## CaNd4S5F4 (P4/nmm, no. 129)
r²SCAN results
Wulff-averaged surface energy: 0.66 J/m²
relative area of the most exposed facet family in the Wulff construction: 46 %
degree of flatness of the equilibrium particle shape: 1.88
elongation of the equilibrium crystal shape: 1
sphericity Ψ of the equilibrium particle shape: 0.83
formation energy at a particle size of 5 nm: -3.105 eV per atom

## Ra3AcRhO6 (R-3c, no. 167)
r²SCAN results
Wulff-averaged surface energy: 0.79 J/m²
relative area of the most exposed facet family in the Wulff construction: 49 %
degree of flatness of the equilibrium particle shape: 1
elongation of the equilibrium crystal shape: 1.71
sphericity Ψ of the equilibrium particle shape: 0.91
formation energy at a particle size of 5 nm: -2.393 eV per atom

## RhIr4CuIn2B2 (P4/mbm)
r²SCAN results
Wulff-averaged surface energy: 1.69 J/m²
relative area of the most exposed facet family in the Wulff construction: 37 %
degree of flatness of the equilibrium particle shape: 1
elongation of the equilibrium crystal shape: 1.09
sphericity Ψ of the equilibrium particle shape: 0.96
formation energy at a particle size of 5 nm: -0.034 eV per atom

## CsNdTi2O6 (P4/mmm, no. 123)
GGA-PBEsol results
Wulff-averaged surface energy: 0.44 J/m²
relative area of the most exposed facet family in the Wulff construction: 46 %
degree of flatness of the equilibrium particle shape: 2.75
elongation of the equilibrium crystal shape: 1
formation energy at a particle size of 5 nm: -2.979 eV per atom

## SmSF (P4/nmm)
r²SCAN results
Wulff-averaged surface energy: 0.76 J/m²
relative area of the most exposed facet family in the Wulff construction: 36 %
degree of flatness of the equilibrium particle shape: 1.35
elongation of the equilibrium crystal shape: 1
sphericity Ψ of the equilibrium particle shape: 0.90
formation energy at a particle size of 5 nm: -3.269 eV per atom

## BaBe2N2 (I4/mcm)
r²SCAN results
Wulff-averaged surface energy: 1.04 J/m²
relative area of the most exposed facet family in the Wulff construction: 42 %
degree of flatness of the equilibrium particle shape: 1.37
elongation of the equilibrium crystal shape: 1
sphericity Ψ of the equilibrium particle shape: 0.94
formation energy at a particle size of 5 nm: -1.037 eV per atom

## Eu2NF2 (P-3m1, no. 164), face: (0 0 1)
r²SCAN results
Wulff-averaged surface energy: 0.51 J/m²
relative area of the most exposed facet family in the Wulff construction: 55 %
degree of flatness of the equilibrium particle shape: 2
elongation of the equilibrium crystal shape: 1
sphericity Ψ of the equilibrium particle shape: 0.78
formation energy at a particle size of 5 nm: -2.816 eV per atom

## KBaMgF5 (P4/nmm, no. 129)
r²SCAN results
Wulff-averaged surface energy: 0.38 J/m²
relative area of the most exposed facet family in the Wulff construction: 49 %
degree of flatness of the equilibrium particle shape: 2.17
elongation of the equilibrium crystal shape: 1
sphericity Ψ of the equilibrium particle shape: 0.80
formation energy at a particle size of 5 nm: -3.723 eV per atom

## Ti5Sn3H8 (P4/mmm, no. 123)
r²SCAN results
Wulff-averaged surface energy: 0.67 J/m²
relative area of the most exposed facet family in the Wulff construction: 54 %
degree of flatness of the equilibrium particle shape: 3.18
elongation of the equilibrium crystal shape: 1
sphericity Ψ of the equilibrium particle shape: 0.73
formation energy at a particle size of 5 nm: -0.348 eV per atom

## Li2PdF6 (P-31m, no. 162)
r²SCAN results
Wulff-averaged surface energy: 0.40 J/m²
relative area of the most exposed facet family in the Wulff construction: 47 %
degree of flatness of the equilibrium particle shape: 1
elongation of the equilibrium crystal shape: 1.14
sphericity Ψ of the equilibrium particle shape: 0.93
formation energy at a particle size of 5 nm: -2.244 eV per atom

## YAcUO6 (P3m1, no. 156)
r²SCAN results
Wulff-averaged surface energy: 0.79 J/m²
relative area of the most exposed facet family in the Wulff construction: 76 %
degree of flatness of the equilibrium particle shape: 1
elongation of the equilibrium crystal shape: 1.29
sphericity Ψ of the equilibrium particle shape: 0.86
formation energy at a particle size of 5 nm: -3.548 eV per atom

## RaTaAsO5 (Pnma)
r²SCAN results
Wulff-averaged surface energy: 0.50 J/m²
relative area of the most exposed facet family in the Wulff construction: 51 %
degree of flatness of the equilibrium particle shape: 2.26
elongation of the equilibrium crystal shape: 1.08
sphericity Ψ of the equilibrium particle shape: 0.81
formation energy at a particle size of 5 nm: -2.524 eV per atom

## beta-LiPb (Pm-3m, no. 221), face: (1 0 0)
r2SCAN+rVV10 results
Wulff-averaged surface energy: 0.58 J/m²
degree of flatness of the equilibrium particle shape: 1
elongation of the equilibrium crystal shape: 1
sphericity Ψ of the equilibrium particle shape: 0.97
formation energy at a particle size of 5 nm: -0.212 eV per atom
A({100})/A_total from the Wulff construction: 2 %

## RaBaO2 (R-3m, no. 166)
r²SCAN results
Wulff-averaged surface energy: 0.35 J/m²
relative area of the most exposed facet family in the Wulff construction: 100 %
degree of flatness of the equilibrium particle shape: 1
elongation of the equilibrium crystal shape: 1
sphericity Ψ of the equilibrium particle shape: 0.81
formation energy at a particle size of 5 nm: -2.565 eV per atom

## BaPb2Tm6S12 (P-6)
r²SCAN results
Wulff-averaged surface energy: 0.58 J/m²
relative area of the most exposed facet family in the Wulff construction: 41 %
degree of flatness of the equilibrium particle shape: 1
elongation of the equilibrium crystal shape: 1.38
sphericity Ψ of the equilibrium particle shape: 0.93
formation energy at a particle size of 5 nm: -1.960 eV per atom

## rocksalt scandium(III) nitride
r²SCAN results
Wulff-averaged surface energy: 1.36 J/m²
relative area of the most exposed facet family in the Wulff construction: 100 %
degree of flatness of the equilibrium particle shape: 1
elongation of the equilibrium crystal shape: 1
sphericity Ψ of the equilibrium particle shape: 0.81
formation energy at a particle size of 5 nm: -2.035 eV per atom

## Ba2Pt2BCl2 (I4/mmm, no. 139), face: (0 0 1)
r2SCAN+rVV10 results
Wulff-averaged surface energy: 0.54 J/m²
relative area of the most exposed facet family in the Wulff construction: 57 %
degree of flatness of the equilibrium particle shape: 2.78
elongation of the equilibrium crystal shape: 1
formation energy at a particle size of 5 nm: -1.531 eV per atom
A({001})/A_total from the Wulff construction: 57 %

## KLaHfO4 (P-421m, no. 113)
r²SCAN results
Wulff-averaged surface energy: 0.57 J/m²
relative area of the most exposed facet family in the Wulff construction: 61 %
degree of flatness of the equilibrium particle shape: 3.25
elongation of the equilibrium crystal shape: 1
sphericity Ψ of the equilibrium particle shape: 0.72
formation energy at a particle size of 5 nm: -3.259 eV per atom

## Tl2PtF6 (P-3m1, no. 164)
r²SCAN results
Wulff-averaged surface energy: 0.17 J/m²
relative area of the most exposed facet family in the Wulff construction: 43 %
degree of flatness of the equilibrium particle shape: 1.4
elongation of the equilibrium crystal shape: 1
sphericity Ψ of the equilibrium particle shape: 0.89
formation energy at a particle size of 5 nm: -1.835 eV per atom

## T2-MgAl2C2 (P-3m1), face: (0 0 1)
r²SCAN results
Wulff-averaged surface energy: 1.58 J/m²
relative area of the most exposed facet family in the Wulff construction: 64 %
degree of flatness of the equilibrium particle shape: 1.24
elongation of the equilibrium crystal shape: 1
sphericity Ψ of the equilibrium particle shape: 0.87
formation energy at a particle size of 5 nm: -0.034 eV per atom

## BaY2O4 (barium yttrium oxide) (Pnma, no. 62)
r²SCAN results
Wulff-averaged surface energy: 1.08 J/m²
relative area of the most exposed facet family in the Wulff construction: 26 %
degree of flatness of the equilibrium particle shape: 1.05
elongation of the equilibrium crystal shape: 1.11
sphericity Ψ of the equilibrium particle shape: 0.92
formation energy at a particle size of 5 nm: -3.449 eV per atom

## Gd3O4I (I-4m2, no. 119)
r²SCAN results
Wulff-averaged surface energy: 0.51 J/m²
relative area of the most exposed facet family in the Wulff construction: 52 %
degree of flatness of the equilibrium particle shape: 2.59
elongation of the equilibrium crystal shape: 1
sphericity Ψ of the equilibrium particle shape: 0.79
formation energy at a particle size of 5 nm: -3.246 eV per atom

## double perovskite Ba2ScTaO6 (Fm-3m, no. 225)
r²SCAN results
Wulff-averaged surface energy: 1.33 J/m²
degree of flatness of the equilibrium particle shape: 1
elongation of the equilibrium crystal shape: 1
formation energy at a particle size of 5 nm: -3.352 eV per atom

## KVN2 (P4/nmm, no. 129)
r²SCAN results
Wulff-averaged surface energy: 0.38 J/m²
relative area of the most exposed facet family in the Wulff construction: 74 %
degree of flatness of the equilibrium particle shape: 5.02
elongation of the equilibrium crystal shape: 1
sphericity Ψ of the equilibrium particle shape: 0.60
formation energy at a particle size of 5 nm: -0.838 eV per atom

## Gd2CBr (R-3m, no. 166)
r²SCAN results
Wulff-averaged surface energy: 0.66 J/m²
relative area of the most exposed facet family in the Wulff construction: 46 %
degree of flatness of the equilibrium particle shape: 2.33
elongation of the equilibrium crystal shape: 1
formation energy at a particle size of 5 nm: -0.976 eV per atom

## BeSO4 (I-4)
r²SCAN results
Wulff-averaged surface energy: 0.59 J/m²
relative area of the most exposed facet family in the Wulff construction: 62 %
degree of flatness of the equilibrium particle shape: 1
elongation of the equilibrium crystal shape: 1.14
sphericity Ψ of the equilibrium particle shape: 0.90
formation energy at a particle size of 5 nm: -1.922 eV per atom

## Er2Ni2I (R-3m)
r²SCAN results
Wulff-averaged surface energy: 0.58 J/m²
relative area of the most exposed facet family in the Wulff construction: 60 %
degree of flatness of the equilibrium particle shape: 3.31
elongation of the equilibrium crystal shape: 1
formation energy at a particle size of 5 nm: -0.598 eV per atom

## SrBeF4 (strontium tetrafluoroberyllate) (I41/amd, no. 141)
r²SCAN results
Wulff-averaged surface energy: 0.52 J/m²
relative area of the most exposed facet family in the Wulff construction: 60 %
degree of flatness of the equilibrium particle shape: 1
elongation of the equilibrium crystal shape: 1.85
sphericity Ψ of the equilibrium particle shape: 0.85
formation energy at a particle size of 5 nm: -3.836 eV per atom

## Hf3Si7 (Cmcm, no. 63)
r²SCAN results
Wulff-averaged surface energy: 1.47 J/m²
relative area of the most exposed facet family in the Wulff construction: 27 %
degree of flatness of the equilibrium particle shape: 1.18
elongation of the equilibrium crystal shape: 1.08
sphericity Ψ of the equilibrium particle shape: 0.92
formation energy at a particle size of 5 nm: -0.269 eV per atom

## Zr2N2Te (P-3m1, no. 164)
r²SCAN results
Wulff-averaged surface energy: 0.75 J/m²
degree of flatness of the equilibrium particle shape: 1.17
elongation of the equilibrium crystal shape: 1
sphericity Ψ of the equilibrium particle shape: 0.87
formation energy at a particle size of 5 nm: -1.538 eV per atom

## BaZn2F6 (P-31m, no. 162)
r²SCAN results
Wulff-averaged surface energy: 0.46 J/m²
relative area of the most exposed facet family in the Wulff construction: 94 %
degree of flatness of the equilibrium particle shape: 1.05
elongation of the equilibrium crystal shape: 1
sphericity Ψ of the equilibrium particle shape: 0.90
formation energy at a particle size of 5 nm: -3.064 eV per atom

## Zr2CH (P3m1), face: (0 0 1)
r²SCAN results
Wulff-averaged surface energy: 1.55 J/m²
relative area of the most exposed facet family in the Wulff construction: 68 %
degree of flatness of the equilibrium particle shape: 1.47
elongation of the equilibrium crystal shape: 1
formation energy at a particle size of 5 nm: -0.635 eV per atom
A({0001})/A_total from the Wulff construction: 31 %